PBEsol (partly with r²SCAN force constants) + T-matrix predicts that Zn at the C position in 4H-SiC (4H, C(h) site, neutral charge state, 2 unpaired electrons) (remark: not checked against measurements; leaves out scattering by the defect's spin or reorientation; from a small supercell, whose images affect the defect strongly; sensitive to a small gap between the defect's levels) has a lowest resonant phonon-scattering frequency (sharp or broad, from the scattering phase shifts) of 3.5 THz. HSE06 (partly with r²SCAN force constants) + T-matrix predicts that Li at the In position in bixbyite In2O3 (In site (C2), charge +1, total moment 1 μB) (remark: not checked against measurements; the defect's scattering is probably a little low; a charged defect's resonance can depend on the cell's size; leaves out scattering by the defect's spin or reorientation; rough, as an atom is too loosely held to be harmonic) has a lowest resonant phonon-scattering frequency (sharp or broad, from the scattering phase shifts) of 3.0 THz.